Relaxed structures from a DFT study of interstitial Zn at the As core of the perfect 60° dislocation in GaAs (F-43m)

They can include metastable forms and reference structures, such as a clean host or a free molecule. Learned potentials proposed many of the starting structures, and made any amorphous part.

The defect in the dipole's cell (As288Ga288Zn, charge +1, net moment 1 μB), relaxed in r2SCAN:
577
Lattice="18.9511 -19.7375 -0.8986 22.6495 19.7375 0.508 0 0 16.0337" pbc="T T T"
As 24.833 -0.433 -0.208
As 23.021 -3.711 0.034
Ga 18.36 -2.883 0.035
Ga 25.326 -2.87 0.033
As 16.117 -3.749 0.128
As 20.667 -16.868 0.182
Ga 23.058 -16.05 0.163
As 23.204 -13.577 0.221
Ga 25.564 -12.776 0.249
As 25.613 -10.283 0.238
Ga 20.931 -9.456 0.226
As 20.877 -6.994 0.177
As 27.956 -6.918 0.222
Ga 16.275 -6.193 0.243
Ga 23.184 -6.176 0.157
As 30.332 -3.434 0.198
Ga 16.128 -16.03 0.254
As 16.28 -13.576 0.319
Ga 18.584 -12.738 0.259
As 18.625 -10.281 0.27
Ga 27.953 -9.434 0.289
Ga 30.297 -5.988 0.284
Ga 14.072 -9.479 0.388
As 14.016 -7.056 0.401
Ga 11.65 -3.043 0.447
As 11.783 -10.273 0.504
Ga 32.866 -2.735 0.495
As 11.177 -0.672 0.469
Ga 9.46 -6.359 0.619
As 40.425 -0.438 0.638
As 7.154 -7.051 0.71
As 9.452 -3.971 0.733
As 33.494 -0.315 0.735
Ga 35.9 0.455 0.683
Ga 5.161 -2.87 0.844
As 36.464 2.877 0.83
As 5.725 -0.448 1.02
Ga 1.209 0.433 0.996
Ga 32.146 3.972 1.003
Ga 34.447 7.056 0.954
Ga 8.132 0.382 1.099
As 29.911 3.112 1.139
As 32.138 6.361 1.054
As 8.853 2.766 1.165
Ga 27.57 7.074 1.237
Ga 29.814 10.279 1.155
Ga 11.389 3.472 1.304
As 11.331 6.015 1.276
Ga 13.668 6.934 1.346
As 13.662 9.452 1.29
As 27.524 9.493 1.25
Ga 22.977 10.281 1.347
Ga 25.324 13.585 1.325
Ga 25.459 3.744 1.419
As 18.421 6.157 1.424
As 25.323 6.187 1.355
Ga 20.725 6.986 1.411
As 20.673 9.446 1.379
Ga 16.006 10.278 1.358
As 23.021 12.736 1.371
As 16.057 12.764 1.358
Ga 18.415 13.56 1.395
As 25.491 16.037 1.397
As 16.279 2.841 1.501
As 23.227 2.86 1.519
Ga 18.581 3.693 1.516
As 18.604 16.024 1.451
Ga 20.975 16.865 1.451
As 14.462 -0.532 1.632
Ga 16.697 0.395 1.726
As 21.398 -0.442 1.799
As 28.279 -0.358 1.783
Ga 23.648 0.423 1.762
Ga 21.81 -2.886 2.015
As 19.532 -3.72 2.06
As 26.606 -3.658 2.08
Ga 14.936 -2.926 2.11
Ga 28.949 -2.77 2.132
Ga 30.272 0.908 2.069
As 17.208 -16.881 2.241
Ga 19.549 -16.024 2.194
Ga 22.048 -12.744 2.227
As 22.097 -10.276 2.23
Ga 24.427 -9.462 2.233
As 17.423 -7.009 2.248
As 24.391 -6.984 2.176
Ga 19.706 -6.176 2.179
Ga 26.715 -6.138 2.203
As 19.716 -13.565 2.252
Ga 15.187 -12.729 2.34
As 29.12 -10.318 2.311
Ga 17.487 -9.458 2.283
As 31.471 -6.887 2.317
As 15.204 -10.295 2.375
Ga 12.869 -6.277 2.425
As 12.755 -3.866 2.424
Ga 10.637 -9.514 2.535
Ga 33.846 -6.12 2.457
As 34.001 -3.635 2.503
As 10.605 -7.113 2.596
Ga 36.432 -2.857 2.558
Ga 39.335 0.427 2.642
Ga 6.064 -6.216 2.738
As 36.956 -0.427 2.669
As 6.143 -3.783 2.831
Ga 8.442 -3.096 2.789
Ga 32.571 0.735 2.784
Ga 35.469 3.801 2.854
As 35.542 6.225 2.938
As 2.255 -0.419 3.006
Ga 4.632 0.434 3.007
As 33.18 3.088 2.975
As 9.038 -0.73 3.105
As 5.21 2.858 3.086
Ga 7.65 3.633 3.147
Ga 31.002 7.114 3.082
As 30.966 9.516 3.136
Ga 28.771 3.904 3.163
As 7.764 6.117 3.172
As 28.725 6.31 3.223
Ga 10.143 6.893 3.255
As 24.114 9.454 3.344
Ga 12.488 10.321 3.272
Ga 26.394 10.302 3.269
As 26.417 12.737 3.313
As 12.684 2.709 3.351
As 26.61 2.912 3.428
As 14.889 6.126 3.375
As 21.892 6.159 3.42
Ga 17.218 6.97 3.412
Ga 24.17 7.006 3.362
As 17.181 9.445 3.369
Ga 19.51 10.265 3.382
As 19.563 12.73 3.394
Ga 21.891 13.563 3.383
As 22.078 16.021 3.441
Ga 24.411 16.885 3.411
Ga 13.141 0.242 3.51
As 19.782 2.857 3.544
Ga 15.006 3.643 3.456
Ga 22.056 3.704 3.506
Ga 27.058 0.497 3.739
As 17.911 -0.446 3.769
As 24.841 -0.435 3.805
Ga 20.174 0.412 3.75
As 23.024 -3.715 4.047
Ga 18.342 -2.882 4.039
Ga 25.329 -2.873 4.043
As 16.098 -3.745 4.133
As 20.642 -16.863 4.196
Ga 23.021 -16.023 4.19
As 23.192 -13.56 4.237
Ga 20.933 -9.462 4.238
As 20.878 -6.999 4.189
As 27.957 -6.925 4.23
Ga 23.186 -6.18 4.168
As 30.333 -3.438 4.206
Ga 16.133 -16.033 4.263
As 16.282 -13.578 4.33
Ga 25.555 -12.769 4.271
Ga 18.587 -12.742 4.269
As 18.626 -10.285 4.281
As 25.609 -10.28 4.252
Ga 27.953 -9.444 4.296
Ga 16.267 -6.19 4.253
Ga 30.296 -5.994 4.291
Ga 14.073 -9.492 4.396
As 14.016 -7.072 4.404
Ga 11.63 -3.025 4.434
As 11.112 -0.65 4.438
As 11.781 -10.276 4.521
Ga 32.866 -2.736 4.501
Ga 9.461 -6.374 4.631
As 40.386 -0.436 4.638
As 7.152 -7.059 4.717
As 33.498 -0.316 4.742
Ga 35.905 0.454 4.687
As 9.453 -3.989 4.754
As 36.468 2.876 4.836
Ga 5.133 -2.872 4.851
As 5.655 -0.449 5.023
Ga 1.143 0.446 4.995
Ga 32.147 3.968 5.011
Ga 34.446 7.053 4.967
Ga 8.069 0.337 5.051
As 29.912 3.108 5.148
As 32.138 6.357 5.061
As 8.815 2.733 5.152
Ga 27.569 7.07 5.244
Ga 29.812 10.271 5.161
Ga 11.348 3.452 5.293
As 11.32 5.999 5.284
As 13.657 9.443 5.297
As 27.521 9.489 5.257
Ga 25.315 13.579 5.331
Ga 25.458 3.74 5.425
As 18.414 6.152 5.429
As 25.322 6.184 5.361
Ga 13.659 6.924 5.353
Ga 20.721 6.982 5.418
As 20.668 9.442 5.385
Ga 16.001 10.272 5.364
Ga 22.972 10.277 5.354
As 23.013 12.733 5.377
As 16.054 12.759 5.364
Ga 18.412 13.557 5.399
As 25.471 16.031 5.402
Ga 20.967 16.862 5.45
As 16.268 2.836 5.502
As 23.225 2.857 5.523
Ga 18.573 3.688 5.521
As 18.598 16.021 5.454
As 14.435 -0.528 5.652
Ga 16.683 0.387 5.722
As 21.377 -0.444 5.789
As 28.284 -0.36 5.793
Ga 23.633 0.42 5.761
Ga 21.802 -2.886 6.02
As 19.523 -3.719 6.062
As 26.608 -3.66 6.089
Ga 14.931 -2.922 6.126
Ga 28.951 -2.773 6.141
Ga 30.277 0.905 6.078
Ga 19.543 -16.025 6.216
As 22.097 -10.277 6.246
Ga 24.426 -9.462 6.248
As 24.392 -6.986 6.188
Ga 19.702 -6.175 6.186
Ga 26.717 -6.14 6.21
As 17.205 -16.884 6.255
As 19.715 -13.567 6.267
Ga 22.046 -12.744 6.251
As 29.119 -10.327 6.321
Ga 17.485 -9.458 6.292
As 17.419 -7.007 6.256
As 31.47 -6.89 6.325
Ga 15.188 -12.727 6.353
As 15.201 -10.291 6.39
Ga 12.866 -6.298 6.421
As 12.754 -3.888 6.396
Ga 33.845 -6.122 6.464
As 34 -3.637 6.511
Ga 10.631 -9.511 6.552
As 10.594 -7.107 6.621
Ga 36.431 -2.859 6.565
Ga 6.049 -6.233 6.74
As 36.95 -0.428 6.68
Ga 39.325 0.425 6.659
As 6.103 -3.804 6.834
Ga 8.396 -3.126 6.785
Ga 32.577 0.735 6.793
Ga 35.471 3.797 6.863
As 35.544 6.22 6.948
As 2.172 -0.42 6.995
Ga 4.514 0.444 6.965
As 33.182 3.089 6.985
As 8.844 -0.73 7.131
As 5.187 2.848 7.09
Ga 7.641 3.602 7.148
Ga 31.003 7.107 7.088
As 30.965 9.507 7.141
Ga 28.77 3.9 7.17
As 7.76 6.096 7.183
As 28.724 6.306 7.229
Ga 10.137 6.88 7.264
Ga 12.486 10.317 7.28
Ga 26.389 10.293 7.276
As 26.403 12.726 7.32
As 12.685 2.751 7.368
As 26.608 2.91 7.434
As 14.891 6.134 7.384
As 21.892 6.157 7.425
Ga 17.223 6.973 7.42
Ga 24.169 7.002 7.369
As 17.18 9.446 7.377
As 24.109 9.449 7.35
Ga 19.508 10.264 7.389
As 19.556 12.728 7.401
Ga 21.881 13.558 7.389
As 22.057 16.016 7.445
Ga 24.383 16.878 7.413
As 19.786 2.858 7.546
Ga 15.03 3.659 7.468
Ga 22.058 3.703 7.511
Ga 13.249 0.349 7.577
Ga 27.053 0.495 7.742
As 17.914 -0.443 7.766
As 24.835 -0.436 7.805
Ga 20.177 0.413 7.751
Ga 18.343 -2.878 8.046
Ga 25.327 -2.873 8.049
As 16.097 -3.739 8.142
As 23.021 -3.713 8.051
As 11.105 -0.752 8.059
As 20.648 -16.87 8.213
Ga 23.039 -16.049 8.221
Ga 20.931 -9.458 8.248
As 20.877 -6.996 8.196
As 27.957 -6.923 8.237
Ga 23.184 -6.177 8.175
As 30.334 -3.437 8.214
Ga 16.13 -16.036 8.276
As 16.281 -13.581 8.341
As 23.197 -13.577 8.255
Ga 25.559 -12.783 8.285
Ga 18.585 -12.743 8.281
As 18.626 -10.286 8.289
As 25.612 -10.289 8.262
Ga 27.953 -9.441 8.302
Ga 16.264 -6.188 8.261
Ga 30.297 -5.992 8.298
Ga 14.069 -9.476 8.411
As 14.006 -7.049 8.422
Ga 11.606 -3.129 8.407
As 11.783 -10.278 8.529
Ga 32.869 -2.736 8.511
As 7.141 -7.075 8.718
Ga 9.438 -6.355 8.657
As 40.38 -0.44 8.655
Ga 35.908 0.451 8.703
As 9.39 -3.955 8.792
As 33.5 -0.316 8.753
As 36.466 2.873 8.848
Ga 5.093 -2.893 8.854
As 5.481 -0.452 8.963
Ga 1.135 0.442 9.022
Ga 32.147 3.971 9.021
Ga 34.447 7.051 8.974
Ga 7.846 0.333 9.122
As 32.137 6.36 9.072
As 8.815 2.687 9.155
As 29.911 3.111 9.157
Ga 29.813 10.259 9.166
Ga 11.385 3.461 9.342
As 11.325 6.004 9.301
Ga 27.568 7.066 9.25
As 13.659 9.448 9.306
As 27.519 9.483 9.263
Ga 25.302 13.568 9.338
Ga 25.457 3.739 9.432
As 18.423 6.159 9.437
As 25.32 6.182 9.369
Ga 13.669 6.93 9.368
Ga 20.727 6.984 9.425
As 20.668 9.443 9.393
Ga 16.004 10.275 9.373
Ga 22.97 10.273 9.362
As 23.003 12.727 9.384
As 16.053 12.761 9.373
Ga 18.411 13.557 9.408
As 25.438 16.018 9.405
As 16.293 2.85 9.509
As 23.224 2.857 9.531
Ga 18.593 3.697 9.527
As 18.593 16.021 9.463
Ga 20.96 16.86 9.462
As 14.447 -0.495 9.695
Ga 16.707 0.4 9.722
As 21.383 -0.442 9.791
As 28.28 -0.358 9.799
Ga 23.637 0.421 9.765
Ga 21.804 -2.884 10.025
As 19.525 -3.716 10.068
As 26.607 -3.659 10.096
Ga 14.932 -2.912 10.128
Ga 28.95 -2.771 10.148
Ga 30.273 0.907 10.084
Ga 19.545 -16.029 10.229
As 24.392 -6.984 10.194
Ga 19.703 -6.173 10.192
Ga 26.716 -6.139 10.217
As 17.206 -16.884 10.267
As 19.716 -13.569 10.276
Ga 22.046 -12.744 10.257
As 22.097 -10.276 10.252
As 29.121 -10.31 10.326
Ga 17.487 -9.459 10.298
Ga 24.427 -9.461 10.253
As 17.422 -7.01 10.259
As 31.473 -6.882 10.334
Zn 10.425 -0.533 10.284
Ga 15.186 -12.728 10.359
As 15.202 -10.292 10.394
Ga 12.858 -6.247 10.441
As 12.733 -3.816 10.436
Ga 33.85 -6.117 10.474
As 34.004 -3.633 10.522
Ga 10.635 -9.508 10.554
As 10.601 -7.102 10.62
Ga 36.437 -2.858 10.58
Ga 6.033 -6.272 10.74
As 36.958 -0.428 10.697
Ga 39.338 0.422 10.683
As 6.053 -3.861 10.831
Ga 8.309 -3.065 10.841
Ga 32.573 0.734 10.802
Ga 35.469 3.796 10.873
As 2.172 -0.429 11.019
Ga 4.531 0.384 11.043
As 33.179 3.089 10.994
As 35.543 6.22 10.956
As 5.223 2.807 11.115
Ga 31.002 7.117 11.1
Ga 7.686 3.584 11.151
Ga 28.769 3.906 11.179
As 7.776 6.086 11.196
As 28.725 6.313 11.239
As 30.965 9.52 11.155
Ga 10.148 6.905 11.275
Ga 12.492 10.328 11.288
Ga 26.382 10.279 11.283
As 26.386 12.706 11.326
As 8.031 -0.649 11.363
As 12.757 2.783 11.406
As 26.608 2.913 11.444
As 14.918 6.163 11.396
As 21.891 6.157 11.436
Ga 17.242 6.992 11.427
Ga 24.168 6.997 11.378
As 24.103 9.441 11.359
As 17.19 9.462 11.386
Ga 19.516 10.271 11.397
As 19.559 12.733 11.41
Ga 21.883 13.559 11.399
Ga 24.376 16.873 11.428
Ga 15.074 3.693 11.475
Ga 22.06 3.704 11.521
As 22.052 16.015 11.457
As 19.788 2.861 11.559
Ga 13.459 0.399 11.728
As 17.93 -0.435 11.778
As 24.833 -0.434 11.814
Ga 20.19 0.415 11.754
Ga 27.052 0.498 11.751
As 16.106 -3.745 12.138
As 23.021 -3.711 12.059
Ga 18.349 -2.874 12.052
Ga 25.326 -2.871 12.056
As 20.658 -16.87 12.222
Ga 23.047 -16.044 12.208
As 20.877 -6.995 12.203
As 27.957 -6.92 12.246
Ga 23.184 -6.175 12.182
As 30.334 -3.434 12.223
Ga 16.129 -16.034 12.284
As 16.28 -13.579 12.348
As 23.2 -13.574 12.257
Ga 25.561 -12.777 12.285
Ga 18.585 -12.741 12.287
As 18.626 -10.284 12.296
As 25.613 -10.284 12.267
Ga 20.932 -9.457 12.254
Ga 27.954 -9.437 12.312
Ga 16.27 -6.191 12.262
Ga 30.298 -5.989 12.308
Ga 14.069 -9.475 12.41
As 14.01 -7.048 12.418
As 11.425 -0.617 12.402
As 11.783 -10.275 12.534
Ga 11.635 -3.042 12.5
Ga 32.869 -2.735 12.52
Ga 9.457 -6.33 12.643
As 7.153 -7.041 12.734
As 40.407 -0.437 12.68
Ga 35.906 0.452 12.712
As 9.432 -3.924 12.757
Ga 5.038 -2.93 12.845
As 33.498 -0.315 12.762
As 5.662 -0.593 12.925
As 36.465 2.874 12.857
Ga 32.145 3.972 13.029
Ga 34.447 7.053 12.981
Ga 1.176 0.435 13.059
Ga 9.348 0.463 13.111
As 32.137 6.361 13.08
As 9.047 2.88 13.166
As 29.909 3.113 13.166
Ga 29.818 10.285 13.183
As 11.381 6.108 13.306
Ga 27.571 7.077 13.262
As 13.68 9.486 13.316
As 27.526 9.497 13.274
Ga 25.293 13.544 13.349
Ga 11.481 3.618 13.35
Ga 25.459 3.744 13.443
As 18.427 6.168 13.449
As 25.324 6.188 13.379
Ga 13.708 6.986 13.378
Ga 20.729 6.988 13.437
As 20.667 9.443 13.404
Ga 16.021 10.297 13.384
Ga 22.968 10.267 13.373
As 22.996 12.717 13.396
As 16.065 12.778 13.384
Ga 18.421 13.567 13.421
As 25.408 15.981 13.418
As 16.306 2.856 13.53
As 23.226 2.861 13.542
Ga 18.599 3.709 13.543
As 18.606 16.029 13.478
Ga 20.975 16.865 13.481
As 14.631 -0.494 13.756
As 21.381 -0.438 13.807
As 28.278 -0.357 13.808
Ga 16.833 0.426 13.795
Ga 23.636 0.423 13.776
Ga 21.805 -2.881 14.035
As 19.527 -3.716 14.076
As 26.606 -3.657 14.105
Ga 14.968 -2.927 14.139
Ga 30.271 0.909 14.091
Ga 19.546 -16.025 14.23
As 24.391 -6.982 14.201
Ga 19.703 -6.172 14.199
Ga 26.716 -6.137 14.226
Ga 28.949 -2.77 14.157
As 17.207 -16.882 14.273
As 19.715 -13.565 14.282
Ga 22.047 -12.742 14.259
As 22.098 -10.275 14.258
As 29.124 -10.301 14.34
Ga 17.486 -9.456 14.305
Ga 24.427 -9.459 14.259
As 17.422 -7.008 14.267
As 31.474 -6.878 14.345
Ga 15.185 -12.723 14.365
As 15.2 -10.287 14.399
Ga 12.876 -6.269 14.447
Ga 33.851 -6.114 14.485
As 12.776 -3.852 14.458
As 34.005 -3.631 14.532
Ga 10.635 -9.5 14.557
As 10.605 -7.093 14.616
Ga 36.437 -2.856 14.589
As 36.958 -0.425 14.705
Ga 39.338 0.424 14.69
Ga 6.066 -6.2 14.766
As 6.127 -3.767 14.83
Ga 8.427 -3.059 14.811
Ga 32.57 0.736 14.809
Ga 35.468 3.798 14.88
As 2.3 -0.434 15.022
Ga 4.732 0.392 14.99
As 33.179 3.089 15.001
As 35.543 6.222 14.963
As 5.265 2.832 15.084
Ga 31.003 7.118 15.108
As 9.106 -0.708 15.199
Ga 7.716 3.603 15.163
Ga 28.769 3.907 15.188
As 7.787 6.102 15.186
As 28.726 6.314 15.249
As 30.967 9.521 15.164
Ga 10.156 6.917 15.288
Ga 12.494 10.334 15.301
Ga 26.398 10.305 15.296
As 26.42 12.74 15.337
As 12.712 2.733 15.381
As 14.904 6.138 15.404
As 21.897 6.165 15.446
Ga 17.228 6.979 15.441
Ga 24.175 7.009 15.388
As 17.186 9.453 15.397
As 24.117 9.456 15.369
Ga 19.513 10.268 15.41
As 19.563 12.732 15.422
Ga 21.889 13.561 15.413
Ga 24.405 16.881 15.446
Ga 13.175 0.255 15.545
As 26.608 2.914 15.453
Ga 15.032 3.652 15.489
Ga 22.064 3.711 15.533
As 22.073 16.019 15.474
As 19.794 2.863 15.573
As 17.975 -0.438 15.836
Ga 20.221 0.422 15.794
Ga 27.052 0.499 15.761
